Computed values

Compound  Symmetry  Method  DOS within ~0.2 eV of E_F [states/eV per atom]
hexagonal TiN  P6_3/mmc, no. 194  DFT (PBE)  0.373